{"compound": "first transition state (TS1) for H2PO4⁻ attack on Hf(OH)3-OHf(OH)3 (a cluster representing HfO2) leading to Hf–O bond rupture in water", "system": "3 further explicit waters, etchant at 1 mol/L, a path on which the metal first binds the new group; at this point: Hf-O forms", "method": "ωB97M-V/SMD//B3LYP-D4", "Hf(central)–O(leaving) Wiberg index": 0.54, "WBI(Hf–O, forming)": 0.06}
{"compound": "second TS in the aqueous Hf-O bond-breaking reaction between HF and the HfF3-OHf(OH)3 cluster model of HfO2", "system": "3 further explicit waters, etchant at 1 mol/L, a path on which the metal first binds the new group; at this point: Hf-O breaks", "method": "ωB97M-V/SMD//B3LYP-D4", "Hf(central)–O(leaving) Wiberg index": 0.06, "central Hf atomic charge (IAO) [e]": 1.95, "q_IAO(leaving O) [e]": -0.84}